Calculated properties

Task: estimate the DFT-r2SCAN result for Ni7Cu2 [#189].
Answer: formation energy per atom 0.1 eV/atom

Q: What does PET-OMat-S (machine-learned potential) give for ordered W0.5Mo0.5 [#38]?
A: The formation energy per atom is 0.0 eV/atom.